Computed values

1. Zr2Ga3 (No. 43), single copper impurity atom: r2SCAN (remark: it replaces Ga) heat of solution at saturation 0.38 eV, change of volume -2.3 Å³ per solute atom